Simulation summary

Na3LiS4 (sodium lithium sulfide) in C222; DD-r2SCANH; calculated band gap 3.7 eV
AgCl in R3m, (11-20) surface, 4.2 Å film; HISS; calculated band gap 4.1 eV [experiment: bulk AgCl (Fm-3m): band gap = 3.2 eV (indirect)]